Calculated properties

Q: What does r²SCAN+rVV10//rev-vdW-DF2 give for the decomposition of surface-bound CH₃CC to surface-bound CH₂CC and hydrogen adatom on Mo(111) (remark: not checked against measurements)?
A: The reaction energy (each species adsorbed separately) is -0.41 eV.

Q: What does rev-vdW-DF2//r²SCAN+rVV10 give for the reaction O-H* + EtI → O-C2H5* + HI (EtI = iodoethane) on amorphous SiO₂ film surface with an areal OH density of 4.1/nm² (1.45 nm² cell) (remark: not checked against measurements; one patch of a glass that a learned potential made; the slab has a lower form)?
A: The reaction energy (from the separated reactants to the adsorbed products) is -0.18 eV, the reaction energy (from the separated reactants to the separated products) is 0.32 eV and the desorption energy of the gaseous product is 0.50 eV.

Task: estimate the rev-vdW-DF2 result for chd ligand loss on Ru(101̄5) (RuO(chd)* → RuO* + chd*) (chd: 1,3-cyclohexadiene) (remark: this method puts whole depositions too far uphill).
Answer: reaction energy (each species adsorbed separately) -0.45 eV

Task: estimate the rev-vdW-DF2 result for Al(CH₃)(ads) → Al(ads) + CH₃(ads) on Rh(211) (remark: this method puts whole depositions too far uphill).
Answer: reaction energy (each species adsorbed separately) -0.11 eV